DFT results

| formula | space group | theory | remark | hole effective mass m_h* harmonically averaged over directions [m_e] |
|---|---|---|---|---|
| CsKPdGe2 | P-6m2 | rev-vdW-DF2 | doubtful | 0.484 |